{"formula": "TaNb4N5", "sg": "Amm2", "case": "+0.8% biaxial strain in the (010) plane", "xc": "PBEsol", "volume per atom [Å³ per atom]": 10.8}
{"formula": "rhombohedral InAlO₃", "sg": "#155", "case": "ε_biax = +1% in the (0001) plane", "xc": "MACE-MPA-0 (machine-learned potential)", "volume per atom [Å³ per atom]": 11.0}
{"formula": "tetragonal TiWRuAl₂", "sg": "#107", "case": "uniaxially strained by +2% along [100]", "xc": "r2SCAN", "volume per atom [Å³ per atom]": 14.8}
{"formula": "trigonal WPtSe₄", "sg": "#156", "xc": "rVV10", "volume per atom [Å³ per atom]": 22.5}
{"formula": "InPbSi", "sg": "P63/mmc", "case": "at 0.5 GPa", "xc": "PBEsol", "volume per atom [Å³ per atom]": 23.6}
{"formula": "rhombohedral ordered Sc₀.₆Al₀.₄N", "sg": "#166", "case": "ε_biax = +2.4% in the (0001) plane", "xc": "PBE", "volume per atom [Å³ per atom]": 10.7}
{"formula": "trigonal Mg₂ZnO₃", "sg": "#164", "case": "uniaxially strained by -1.2% along [0001]", "xc": "rigid-ion Morse (force field)", "volume per atom [Å³ per atom]": 9.3}
{"formula": "rhombohedral nickel trialuminide", "sg": "#166", "xc": "CHGNet 0.3.0 (machine-learned potential)", "volume per atom [Å³ per atom]": 14.4}